Calculated properties

## HgMg2S2Te (P3m1, #156)
GGA-PBEsol results
cell volume per atom: 26.5 A^3/atom

## Bi2Si3O9 (P63/m, #176), -1.5% isotropic strain within the (10-10) plane
HSE results
computed Eg^dir: 4.996 eV